revTPSS gives a 2D slab of InGaS2 (in the unit cell of InGaSe2) (remark: doubtful) an IP of 6.15 eV.
PET-MAD-S 1.6 (machine-learned potential) predicts that monoclinic In3Ga2AlSb6 [Cm, monoclinic] has a minimum optical phonon frequency ω_min at the Γ point (imaginary modes negative) of 36.42 cm-1.
LDA gives tetragonal SiCO4 [P4/nbm, tetragonal] an electron band mass of 0.31 m_0.
vdW-DF predicts that orthorhombic PdNiSi2 [Pmn21, orthorhombic] has a density of electronic states g(E) within roughly 0.2 eV on either side of the Fermi level of 0.333 states/eV per atom.
LDA predicts that a 2D slab of ZrMo2O8 (ε_biax = +0.5% in plane) (remark: doubtful) has an orientationally averaged effective hole mass (harmonic average) of 5.438 m_0.
PBE0@PBE predicts that InGaSe2 [R3m] (remark: doubtful: the step to a band edge, which was taken from another method's bands, may not hold here) has a calculated E_gap of 1.58 eV.
SevenNet-l3i5+D3(BJ) (machine-learned potential) predicts that tetragonal LuScO2Br2 [P4mm, tetragonal] (-2.4% isotropic strain within the (001) plane) has a ΔE vs. the undeformed cell of 13.10 meV atom⁻¹ and an average in-plane stress (tensile positive) of -4.817 GPa.
PBE gives tetragonal Si5C4Ge [I-4, tetragonal] a bulk modulus of 167 GPa.